TlSr2PuBr8 [P2/m] / r2SCAN+rVV10 / μ0M 0.13 T
SrAg2CrF8 [P2/m] / DFT-HSE06 / calculated band gap 0.45 eV